Computed values

Task: estimate the strained cells' levels (r2SCAN, without spin-orbit coupling) result for CuZnGaSe3 (Cm) (temperature: 600, bands: hse06, carriers: electrons, doping: 19).
Answer: electron deformation potential 6.2 eV

Task: estimate the r2SCAN, static, by perturbation theory result for TlCaAsO₄·6H₂O (Pmn2₁, no. 31).
Answer: maximum co-polarised NLO coefficient d in the static limit 1.87 pm/V and static Kurtz–Perry effective NLO coefficient dKP 1.04 pm/V